Calculated properties

Ba4 Cu3 In1 (Pmm2, No. 25); r2SCAN meta-GGA; ΔE_f: -0.1 eV/atom
C₉H₁₃NOS₂ (P2₁/m, No. 11); r²SCAN+rVV10; ΔE_f: -0.2 eV/atom
Cr2 Ni9 Rh1 (P4/mmm, No. 123); r2SCAN meta-GGA; ΔE_f: 0.0 eV/atom
Cr1 I4 V1 (P-1, No. 2); r²SCAN+U+rVV10; ΔE_f: -0.7 eV/atom
F1 Mo1 O1 (C2/m, No. 12); r²SCAN+U+rVV10; ΔE_f: -2.1 eV/atom
Ba2CaBiO6 (Fm-3m); r2SCAN meta-GGA; ΔE_f: -2.2 eV/atom
ordered RhSn₀.₅Ge₀.₅ (P2₁/c, No. 14); r2SCAN meta-GGA; ΔE_f: -0.6 eV/atom
C₄H₇O₂N (P2₁, No. 4); r²SCAN+rVV10; ΔE_f: -0.4 eV/atom
Fe3 Ir1 Nb2 (P6₃/mmc, No. 194); r2SCAN meta-GGA; ΔE_f: -0.2 eV/atom
Co1 V5 (Cmmm, No. 65); r2SCAN meta-GGA; ΔE_f: -0.1 eV/atom
Ag1 I5 Rb6 (C2/m, No. 12); r²SCAN+rVV10; ΔE_f: -1.4 eV/atom
Ga1 Ge1 Nb4 (P4/mcc, No. 124); r2SCAN meta-GGA; ΔE_f: -0.4 eV/atom
Ag2 Ba1 In6 (P4/mmm, No. 123); r2SCAN meta-GGA; ΔE_f: -0.2 eV/atom
Nd1 S4 Tb1 Tl2 (P2/m, No. 10); r²SCAN+rVV10; ΔE_f: -1.7 eV/atom
ScGa2Al (P4/mmm); r2SCAN meta-GGA; ΔE_f: -0.5 eV/atom
RhAuZn2 (I4/mmm); r2SCAN meta-GGA; ΔE_f: -0.4 eV/atom